Nb2Ca3O8 (I4_1/a, #88), (100) face
functional: r2SCAN
specific surface energy: 0.8 J m-2